DFT results

monoclinic GaEuO3 in C2/m, no. 12, under uniaxial strain of -1.6% in the [100] direction / PET-OMat-S (machine-learned potential) / V/N: 14.3 A^3/atom
rhombohedral VHfO4 in R-3m, no. 166 / SCAN / N(E) within ~0.2 eV of EF: 0.453 states/eV per atom / spin polarization near EF: 100 % / largest local magnetic moment (spin contribution): 1.131 μB
SnSi3C2Ge2 in Pmm2, +1.5% uniaxial strain along [010], other dimensions held / GGA-PBEsol / N(E) within ~0.2 eV of EF: 0.231 states/eV per atom / energy relative to the unstrained structure: 2.084 meV/atom / σ (uniaxial, tension positive): 2.673 GPa
rhombohedral BiLi6KO6 in R-3m, no. 166, under uniaxial strain of +0.5% in the [1-100] direction / GGA-PBE / calculated direct band gap: 1.520 eV
rhombohedral ZnSnO3 (zinc metastannate) in R32, no. 155, at p = 5 GPa / GGA-PBEsol / relative volume variation: -2.724 %
orthorhombic Zr2CaBaO6 in Amm2, no. 38 / SevenNet-l3i5 (machine-learned potential) / V/N: 15.1 A^3/atom
TiSnS2Se2 in P2/m, -3% biaxial strain in the (100) plane / r2SCAN+rVV10 / N(E) within ~0.2 eV of EF: 0.160 states/eV per atom
tetragonal SnGeSe4 in I-4, no. 82, -0.75% isotropic strain within the (001) plane / HSE06@PBE / calculated band-gap energy: 2.17 eV
H4InNF4 in I4/mcm / DFT-LDA / electron effective mass m*: 0.56 mₑ
Bi2OTe2 in P4/nmm / r2SCAN+rVV10 / calculated direct band gap: 0.921 eV
tetragonal WSnO5 in I4mm, no. 107, at p = 6 GPa / PET-OMat-S (machine-learned potential) / V/N: 18.1 A^3/atom
triclinic Zr7P4O8 in P-1, no. 2, under uniaxial strain of +0.5% in the [010] direction / r²SCAN / V/N: 16.2 A^3/atom